DFT results

We ran r2SCAN on Na3AgGe in Cmcm and found that its formation energy is -0.12 eV atom⁻¹.
When SrHfN2 in P4/nmm is calculated with r2SCAN, the electron effective mass m* is 0.35 mₑ.
We ran r2SCAN on Pb2InAlS5 in Cmc2_1 and found that its mean Bader effective charge QB of Pb is 1.12 e, its mean Bader effective charge QB of In is 1.43 e, its mean Bader effective charge QB of Al is 2.34 e and its mean Bader effective charge QB of S is -1.20 e.
We ran r²SCAN + spin-orbit coupling on HfMnRh2 in P4/mmm and found that its MAE density is -0.86 MJ/m³ and its magneto-crystalline anisotropy energy E_MCA is -0.34 meV per magnetic atom.
We ran r²SCAN+U on Cs2CeNp3O12 in R-3m and found that its mean Cs Bader volume is 41.3 Å³, its mean Ce Bader volume is 15.9 Å³, its mean Np Bader volume is 14.1 Å³ and its mean O Bader volume is 16.9 Å³.
We ran r2SCAN on Sr2GaGe in P2_1/m and found that its resistivity–mean free path product along the worst axis is 108 ×10⁻¹⁶ Ω m².
We ran r2SCAN on ε-niobium nitride and found that its 400–700 nm absorption cross section per volume of a sphere in water in the small-particle limit is 15 μm²/μm³ and its 700–1350 nm absorption cross section per volume of a sphere in water in the small-particle limit is 2.2 μm²/μm³.
When Pd5Ag2Sn in I4/mmm is calculated with r2SCAN, the 450 nm reflectance is 57 %, the 550 nm reflectance is 63 %, the 633 nm reflectance is 65 % and the 650 nm reflectance is 65 %.
When Cr2Co5Ir in Amm2 is calculated with r2SCAN, the DOS at EF is 0.57 per eV per atom.
When BaSm2ZnO5 in Pnma is calculated with r2SCAN, the effective mass of electrons along the crystallographic b axis is 0.79 mₑ, the electron effective mass along c is 0.97 mₑ and the electron effective mass along a is 3.5 mₑ.
When Ba2V5O9 in P4/mmm is calculated with r²SCAN+U, the formation energy is -2.55 eV atom⁻¹.
We ran r²SCAN+rVV10 on Y6Ge2SiSe3 in C2/m and found that its n(Y 4d) per atom summed over filled states is 2.0, its n(Ge 4s) per atom summed over filled states is 1.4, its Ge 4s-band center vs. EF (occupied states) is -7.84 eV, its n(Ge 4p) per atom summed over filled states is 3.3, its Ge 4p-band center vs. EF (occupied states) is -1.36 eV and its n(Si 3p) per atom summed over filled states is 3.3.
When RuCl2F5 in P-1 is calculated with r²SCAN+rVV10, the transport spin polarization is 94 %.
When LiPdGa in P-3m1 is calculated with r2SCAN, the principal component of the electric field gradient at the gallium site is -2.43 ×10²¹ V/m², the asymmetry parameter η of the Ga EFG tensor is 0.00, the Ga NQCC (absolute value) is 10.1 MHz and the highest ν_NQR(Ga) is 5.03 MHz.
We ran r²SCAN+rVV10 on C13H22SSi2 in P-1 and found that its mean atomic volume is 10.2 Å³ per atom.
When BaSrPdAu in Amm2 is calculated with r2SCAN, the resistivity–mean free path product along the worst axis is 27.5 ×10⁻¹⁶ Ω m².
We ran r²SCAN+rVV10 on NdOI in P4/nmm and found that its shortest Nd–O bond length is 2.34 Å and its shortest Nd–I bond length is 3.43 Å.
We ran r2SCAN on Nb3Ni3Rh2 in Pmmm and found that its shortest Ni–Rh bond length is 2.63 Å and its shortest Nb–Ni bond length is 2.64 Å.
We ran r2SCAN on Ag2Ga4Al3 in C2/m and found that its mean Ag Bader volume is 21.1 Å³, its mean Ga Bader volume is 20.3 Å³ and its mean Al Bader volume is 12.3 Å³.
We ran r2SCAN on Mg5Pd4In4 in I4/m and found that its unscreened plasma energy of the conduction electrons is 5.38 eV, its minimum unscreened plasma energy over polarizations is 4.75 eV, its energy of the lowest-lying plasmon is 11.69 eV, its −ε1/ε2 at 633 nm is 0.91, its total solar absorptance of an opaque surface is 27 % and its T_vis of a 10 nm film is 25 %.
We ran r2SCAN on CaAg3Al2 in P6/mmm and found that its interband part of Im ε(ω) at a photon energy of 0.5 eV is 65, its interband part of Im ε(ω) at a photon energy of 0.75 eV is 48, its interband part of Im ε(ω) at a photon energy of 1 eV is 39, its interband part of Im ε(ω) at a photon energy of 1.25 eV is 16, its interband part of Im ε(ω) at a photon energy of 1.5 eV is 9.7 and its interband part of Im ε(ω) at a photon energy of 2 eV is 13.
We ran r2SCAN on SrAu3Ga2 in C2/m and found that its mean Sr Bader volume is 18.7 Å³, its mean Au Bader volume is 24.7 Å³ and its mean Ga Bader volume is 15.8 Å³.
When CsCd(NO2)3 in R3 is calculated with r2SCAN, the elastic shear modulus is 14.4 GPa, the elastic modulus (E) is 37.9 GPa, the Poisson coefficient is 0.32, the density is 3.93 g cm⁻³, the incompressibility K is 34.9 GPa and the universal anisotropy index A^U is 0.19.
We ran r2SCAN on ScCoRh2Ga4 in R-3m and found that its DOS at EF is 0.39 per eV per atom.
We ran r²SCAN+rVV10 on MnSb2S4 in C2/m and found that its size of the spin moment per manganese atom with spin-orbit interaction included is 4.29 μ_B.
When Rb3CuO3 in P-1 is calculated with r2SCAN, the principal component of the electric field gradient at the copper site is -7.95 ×10²¹ V/m², the asymmetry parameter η of the Cu EFG tensor is 0.13, the Cu NQCC (absolute value) is 42.3 MHz and the highest ν_NQR(Cu) is 21.2 MHz.
When C10H15ClN4O2S in P-1 is calculated with r²SCAN+rVV10, the mean Bader effective charge QB of C is 0.39 e, the mean Bader effective charge QB of H is 0.23 e, the mean Bader effective charge QB of O is -1.18 e, the mean Bader effective charge QB of N is -1.07 e, the mean Bader effective charge QB of S is 0.03 e and the mean Bader effective charge QB of Cl is -0.77 e.
We ran r²SCAN+U on Cu3FeO6 in Cmmm and found that its largest sphere-integrated spin magnetic moment is 3.96 μ_B.
We ran r2SCAN on Hf2Ni3IrSi4 in P-4m2 and found that its interband part of Im ε(ω) at a photon energy of 0.5 eV is 43, its interband part of Im ε(ω) at a photon energy of 0.75 eV is 31, its interband part of Im ε(ω) at a photon energy of 1 eV is 26, its interband part of Im ε(ω) at a photon energy of 1.25 eV is 22, its interband part of Im ε(ω) at a photon energy of 1.5 eV is 19 and its interband part of Im ε(ω) at a photon energy of 2 eV is 18.
We ran r2SCAN on Zn2GeSiN4 in P2_1 and found that its stiffness matrix element C11 is 362 GPa, its stiffness matrix element C12 is 93.6 GPa, its stiffness matrix element C13 is 138 GPa, its stiffness matrix element C22 is 413 GPa, its stiffness matrix element C23 is 105 GPa and its stiffness matrix element C33 is 348 GPa.
We ran r2SCAN on BaRuZn3 in Pm-3m and found that its stiffness matrix element C11 is 161 GPa, its stiffness matrix element C12 is 22.2 GPa and its stiffness matrix element C44 is 12.8 GPa.
We ran r2SCAN on La2Ag3Zn4In in P-4m2 and found that its n(Zn 3d) per atom summed over filled states is 10, its Zn 3d-band center vs. EF (occupied states) is -7.39 eV, its n(In 5s) per atom summed over filled states is 1.4, its In 5s-band center vs. EF (occupied states) is -5.66 eV, its n(In 5p) per atom summed over filled states is 2.9 and its In 5p-band center vs. EF (occupied states) is -2.44 eV.